Simulation summary

According to GGA-PBEsol, trigonal LiAlS2 in P3m1, trigonal has an orientationally averaged effective hole mass (harmonic average) of 0.821 m_0, a G_VRH of 17.51 GPa, a Young's modulus (Voigt–Reuss–Hill average) of 48.10 GPa, a stiffness matrix element C11 of 137.3 GPa and a stiffness matrix element C12 of 43.91 GPa.
According to r²SCAN, Na2InAlSe4 in I-4 has an orientationally averaged effective hole mass (harmonic average) of 0.639 m_0.